Calculated properties

r2SCAN predicts that amorphous SiOₓ (x = 1.75) containing one interstitial La atom (in the +3 charge state, mean over the most stable site of each cell) (remark: this method missed its lab check; the glass is a bond-switching model) has a distance from La to its nearest atom of 2.48 Å.